Crystal; Symmetry; System; experiment; Functional; Remark; Result
Ag12In6Sn; R-3, #148; neutral Sn on the Ag site (Sn_{Ag}) (10-fold site), 38-atom cell, from the pure elements; -; r2SCAN; -; ΔEf 0.23 eV
YRuSi; Pnma, #62; (010) facet, 6.4 Å film; -; BEEF-vdW; doubtful: it includes the strain energy of another functional's geometry; surface energy γ 1.69 J m-2
NiC2N2S2; C2/m, #12; -; formation enthalpy = 22.8 kcal/mol (298 K); rev-vdW-DF2; -; formation enthalpy 0.14 eV/atom
Ag5Au3Al6; Amm2, #38; -; -; PBEsol; -; formation enthalpy -0.21 eV/atom
Ti3Pd; Pm-3n; Hg substituting for Pd, 1 in 8; -; rev-vdW-DF2; doubtful: it includes the strain energy of another functional's geometry; substitutional energy 0.92 eV
NbSiSe; P4/nmm; Ga substituting for Si, 1 in 8; -; r²SCAN+D3(BJ); -; electronic density of states near the Fermi level (within about 0.4 eV) 0.387 states/eV per atom
WMoS2Te2; R3m, #160; -; -; M06-2X; -; "calculated largest eigenvalue gap in the neighborhood of the Fermi level 2.756 eV; calculated energy gap between occupied and unoccupied states 2.756 eV"
ordered TiIn0.8Al0.2; P4/mmm, #123; (101) facet, 8.7 Å film; -; r²SCAN+rVV10; -; electronic density of states near the Fermi level (within about 0.2 eV) 0.904 states/eV per atom
Ni9Sn2Sb; P4/mmm, #123; -; -; PBEsol; -; electronic density of states near the Fermi level (within about 0.4 eV) 0.606 states/eV per atom
NbV3Mo2Si2; Pmm2, #25; -; -; PET-OMat-S (machine-learned potential); -; "S-wave velocity of the polycrystalline material 3.795 km/s; Debye temperature (elastic) 518.6 K"
Sc3Pd2Ge4; C2/m, #12; As on the Ge site (As_{Ge}) (9-fold site), 1 in 12; -; optB86b-vdW; -; electronic density of states near the Fermi level (within about 0.4 eV) 0.383 states/eV per atom
Nb2VMo; Fm-3m, #225; neutral Mo on the vanadium site (Mo_{V}), 32-atom cell; -; OFR2; -; electronic density of states near the Fermi level (within about 0.4 eV) 1.191 states/eV per atom